Simulation summary

Si₂H₆ on θ = 0.5 ML O (threefold hollows, 2×1) on Mo(110), undissociated, 0.89 molecules/nm² by rev-vdW-DF2 (remark: partly dissociated, with a bond stretched by over 18%) => shortest bond from adsorbate Si to surface Mo 2.58 Å
a-InGaZnO₄ (low density, 5.24 g/cc), O atom (neighbours Ga at 1.80 Å (which has 4 O), Zn at 1.91 Å (2 O), In at 2.12 Å (5 O); 3.22 Å from the defect) at an O vacancy (charge 0; the missing O was bonded to 2 In, 1 Ga and 1 Zn; nearest metals Ga at 1.6 Å, Zn at 1.7 Å, In at 2.5 Å, In at 3.2 Å and Ga at 3.8 Å) by LAK on r2SCAN geometries (remark: such values missed their lab check; a learned potential made the glass; the sign means little, as η is near 1) => C_Q (e²qQ/h) of ¹⁷O -2.58 MHz, EFG asymmetry parameter η 0.89
dissociation of aqueous [Pd(OH)₄(H₂O)₂] into H⁺ and [Pd(OH)₅(H₂O)]⁻ by ωB97M-V/SMD//B3LYP-D4 with no outer waters and a literature proton hydration energy (remark: this method missed its lab check; the method's mean absolute error on like measurements is 4.1 log units) => −log Ka at 25 °C 4.9, ΔG°_rxn(25 °C) 28.1 kJ/mol
anatase titania, Ru atom occupying a Ti lattice site (Ru_Ti) by DD-RSH-CAM => ZPL (h⁺ capture at q = 0) 2.68 eV, Franck–Condon relaxation energy on hole trapping by the 0 charge state 0.83 eV, average phonon energy ⟨ħω⟩ for hole trapping at a defect of charge 0 91 meV, Huang–Rhys factor S (lower bound, hole capture, q = 0) 9.1, classical hole capture barrier (q = 0) 1.02 eV, photoluminescence peak energy for radiative recombination of a valence-band hole with the defect in charge state 0 1.84 eV
otherwise H-covered Si(110), band of the Si-H stretch of SiH bonded to three Si (3 modes per cell) at the reacting site before the step Cl* + H* → HCl(g) (at two bonded surface atoms (Si-Cl and Si-H)), 1.3 nm² cell by PBEsol (remark: not checked against measurements; rough, from few k-points) => per-cell infrared absorption intensity summed over x and y in the surface plane 130 km/mol
β-Si₃N₄ (0001) with surface densities of 6.0 nm⁻² for NH₂ and 6.0 nm⁻² for NH, I atom (in HfI3; bonded to Hf; accepting an H bond from N; one of 3 alike) of the adsorbed product of the step N-H* + HfI4 → N-HfI3* + HI, adsorption density 0.67 nm⁻² by PBEsol ΔSCF on r2SCAN+rVV10 geometries (remark: its lab check passed, but had no case like this; the product may have lower forms) => I 3d5/2 BE (vs. E_vac of the adsorbate-free surface, one-point calibration to experiment) 622.50 eV
wurtzite AlN with Sb on 33.3% of the cation sites, stress-free, one quasi-random Al32Sb16N48 cell, single domain by r2SCAN+rVV10 (remark: not checked against measurements; the gap is narrow, which makes responses unsure) => stiffness coefficient C11 245 GPa, stiffness coefficient C12 97 GPa, stiffness coefficient C13 81 GPa, stiffness coefficient C33 263 GPa, stiffness coefficient C44 74 GPa
α-cristobalite SiO2(101) with 4.9 single silanols per nm², gain peak (mostly the O-H stretch of hydrogen-bonded OH bonded to Si; the lower in wavenumber of 2 such) in the infrared difference spectrum (after less before, reacting groups only, field normal to the surface, 20 cm-1 line width) of the step O-H* + SiPh(OMe)3 → O-SiPh(OMe)2* + MeOH, 1.6 nm² cell by r2SCAN+rVV10 (remark: such values missed their lab check in r2SCAN+rVV10; the product may have lower forms) => harmonic normal-mode frequency 3364 cm⁻¹
gas-phase reaction HfCl4 + Si(CH3)(OSiH3)3 → Hf(CH3)Cl3 + SiCl(OSiH3)3, second reactant: a molecular model of a methyl; surface modeled: a low-k organosilicate by transition-state theory with Eckart tunneling on ωB97M-V//ωB97X-D3(BJ) (remark: not checked against measurements; another of the model's groups binds in the highest saddle, which may lie too low) => log₁₀ reaction probability per collision (100 °C, high-pressure limit) -24.3, log₁₀ reaction probability per collision (200 °C, high-pressure limit) -20.6, log₁₀ reaction probability per collision (300 °C, high-pressure limit) -18.2, log₁₀ reaction probability per collision (400 °C, high-pressure limit) -16.4
the gas-phase ion-pair formation e⁻ + ZrH → Zr⁺ + H⁻ + e⁻ by r2SCAN-D4//ωB97X-D3(BJ) (remark: not checked against measurements; a ground state's spin is unsure; an atom's spin-orbit lowering may be too small) => minimum energy thermochemically required for the reaction at 0 K 8.57 eV
clean TiN(100) versus NH₂/NH-terminated amorphous Si₃N₄ (4.3 and 4.3 nm⁻², respectively), initial uptake of (2,4-dimethylpentadienyl)(ethylcyclopentadienyl)ruthenium after the inhibitor bis(dimethylamino)dimethylsilane (100 Pa; a layer with a one-molecule gap in each cell wherever it stays), gas-phase precursor at a pressure of 10 Pa by transition-state theory on r2SCAN+rVV10 (no better than guessing on published processes) (remark: this method missed its lab check on sticking probabilities; first steps on ideal surfaces, not a film's selectivity; one patch of a glass that a learned potential made; the slab has a lower form; this approach missed its lab check on selectivity; uptake on Si3N4 may be too low; uptake on TiN(100) is rough) => log10 of the uptake rate ratio, TiN(100) versus Si₃N₄, 250 °C -3.0
wurtzite AlN with 8.33% Lu on the cation sublattice, (0001) growth plane, 0% biaxial strain, disorder represented by a single quasi-random Al₄₄Lu₄N₄₈ supercell by LDA (remark: the same calculation in r2SCAN+rVV10 missed its lab check) => kt2 (electromechanical coupling) 10.6 %
aqueous conversion of [Cu(CO3)(H2O)4] (distorted octahedral, doublet, ligand bound by 2 O) to [Cu(CO3)(H2O)3] (square pyramidal, doublet, ligand bound by 2 O), balanced by liquid water; ligand, in any protonation state: carbonate by r2SCAN-D4/SMD//B3LYP-D4 with no outer waters (remark: not checked against measurements) => standard Gibbs free energy change at 25 °C -7.1 kJ/mol
a-In–Ga–Zn–O with cation ratio In:Ga:Zn = 1:3:2, O atom (bonded to 3 Ga and 1 Zn; 3.08 Å from the defect) at an O vacancy holding one H (charge +1; as H on metal; the missing O was bonded to 1 Ga and 3 Zn; nearest metals Ga at 1.7 Å, Zn at 2.1 Å, Zn at 2.1 Å, Zn at 2.3 Å and Ga at 3.0 Å) by HSE06 on r2SCAN geometries (remark: such values missed their lab check; a learned potential made the glass) => C_Q (e²qQ/h) of ¹⁷O -3.09 MHz
Zr (zirconium) [#194], Co diffusion by exchange with a vacancy, replacing zirconium, with a zirconium-site vacancy as its partner by r2SCAN (remark: not checked against measurements; a lower path may be missing) => migration barrier in all three dimensions 0.85 eV, energy of the highest solute–vacancy exchange transition state above the lowest-energy solute–vacancy pair 0.85 eV
a-In–Ga–Zn–O with cation ratio In:Ga:Zn = 3:1:1, O atom (bonded to 2 In and 1 Ga at 1.88 to 2.16 Å), defect-free, melt-quenched sample 4 by LAK on r2SCAN geometries (remark: such values missed their lab check; a learned potential made the glass) => C_Q (e²qQ/h) of ¹⁷O -3.61 MHz